Calculated properties

crystal, system, theory, remark, result
a-Si3N4 with an areal density of 4.3 per nm² for NH2 and 4.3 per nm² for NH, "tetrakis(dimethylamido)titanium adsorbed, 1.16 nm² cell", transition-state theory on r2SCAN+rVV10, not checked against measurements; one patch of a glass that a learned potential made; the slab has a lower form, Arrhenius activation energy of molecular desorption (250 °C) 0.82 eV; log10 of the prefactor of molecular desorption in s⁻¹ (250 °C) 18.4; log10 of the rate constant of molecular desorption in s⁻¹ (150 °C) 8.6; log10 of the rate constant of molecular desorption in s⁻¹ (250 °C) 10.5; log10 of the rate constant of molecular desorption in s⁻¹ (350 °C) 11.8; log10 of the rate constant of molecular desorption in s⁻¹ (450 °C) 12.6
OH-terminated amorphous SiO2 (4.1 OH nm⁻²), "tricarbonyl(1,3-cyclohexadiene)ruthenium adsorbed, 1.45 nm² cell", transition-state theory on HSE06-D3(BJ)//r2SCAN+rVV10, not checked against measurements; one patch of a glass that a learned potential made; the slab has a lower form, Arrhenius activation energy of molecular desorption (250 °C) 0.93 eV; log10 of the rate constant of molecular desorption in s⁻¹ (150 °C) 7.9; log10 of the rate constant of molecular desorption in s⁻¹ (250 °C) 10.1; log10 of the rate constant of molecular desorption in s⁻¹ (350 °C) 11.5; log10 of the rate constant of molecular desorption in s⁻¹ (450 °C) 12.5